{"compound": "aqueous-phase [Al(C7H5O2)(H2O)5]2+", "system": "octahedral, singlet, ligand bound by 1 carboxyl O; ligand, in any protonation state: benzoate", "method": "ωB97M-V/SMD//B3LYP-D4 with 12 explicit outer waters", "total IAO charge of the explicit outer hydration shell [e]": 0.72}
{"compound": "[Ga(HCO3)(OH)(H2O)4]⁺ in aqueous solution", "system": "octahedral, singlet, ligand bound by 1 O, protonated at O; ligand, in any protonation state: carbonate", "method": "ωB97M-V/SMD//B3LYP-D4 with 12 explicit outer waters", "total IAO charge of the explicit outer hydration shell [e]": 0.40}
{"compound": "aqueous [Sr(C2O4)(H2O)6]", "system": "square antiprismatic, singlet, ligand bound by 2 carboxyl O; ligand, in any protonation state: oxalate", "method": "ωB97M-V/SMD//B3LYP-D4 with 12 explicit outer waters", "total IAO charge of the explicit outer hydration shell [e]": 0.12}
{"compound": "aqueous [B(C2H4NO2)(OH)2]", "system": "tetrahedral, singlet, ligand bound by 1 amine N and 1 carboxyl O; ligand, in any protonation state: glycinate", "method": "ωB97M-V/SMD//B3LYP-D4 with 12 explicit outer waters", "total IAO charge of the explicit outer hydration shell [e]": -0.09}
{"compound": "aqueous [MoF4(H2O)2]", "system": "octahedral, triplet", "method": "ωB97M-V/SMD//B3LYP-D4 with 12 explicit outer waters", "total IAO charge of the explicit outer hydration shell [e]": 0.26}
{"compound": "aqueous [TiO(C2F3O2)(OH)(H2O)3]", "system": "octahedral, singlet, ligand bound by 1 carboxyl O; ligand, in any protonation state: trifluoroacetate", "method": "ωB97M-V/SMD//B3LYP-D4 with 12 explicit outer waters", "total IAO charge of the explicit outer hydration shell [e]": 0.17}
{"compound": "[Cr(OH)2(H2O)3] in aqueous solution", "system": "square pyramidal, quintet", "method": "ωB97M-V/SMD//B3LYP-D4 with 12 explicit outer waters", "total IAO charge of the explicit outer hydration shell [e]": -0.14}
{"compound": "[TeO(C2H3O2)(OH)4]⁻ in aqueous solution", "system": "octahedral, singlet, ligand bound by 1 carboxyl O; ligand, in any protonation state: acetate", "method": "ωB97M-V/SMD//B3LYP-D4 with 12 explicit outer waters", "total IAO charge of the explicit outer hydration shell [e]": -0.24}
{"compound": "[Ti(C2H3O2)(OH)3(H2O)] in aqueous solution", "system": "octahedral, singlet, ligand bound by 2 carboxyl O; ligand, in any protonation state: acetate", "method": "ωB97M-V/SMD//B3LYP-D4 with 12 explicit outer waters", "total IAO charge of the explicit outer hydration shell [e]": 0.14}
{"compound": "aqueous [Au(NH3)2(H2O)2]³⁺", "system": "square planar, singlet", "method": "ωB97M-V/SMD//B3LYP-D4 with 12 explicit outer waters", "remark": "a structure keeps a stray imaginary mode", "total IAO charge of the explicit outer hydration shell [e]": 0.77}
{"compound": "[NiCl(H2O)5]⁺ in aqueous solution", "system": "octahedrally coordinated, triplet spin state", "method": "ωB97M-V/SMD//B3LYP-D4 with 12 explicit outer waters", "total IAO charge of the explicit outer hydration shell [e]": 0.29}
{"compound": "aqueous [Ga(C6H5O7)(OH)(H2O)2]⁻", "system": "octahedral, singlet, ligand bound by 1 alcohol O and 2 carboxyl O, protonated at carboxyl O; ligand, in any protonation state: citrate", "method": "ωB97M-V/SMD//B3LYP-D4 with 12 explicit outer waters", "total IAO charge of the explicit outer hydration shell [e]": -0.25}